Computed values

LDA predicts that cubic BaSrFe₂O₆ (Fm-3m) (remark: doubtful: it includes the strain energy of another functional's geometry) has a ΔH_mix relative to BaFeO₃ (Pm-3m) and SrFeO₃ (Pm-3m) of 10.77 meV atom⁻¹.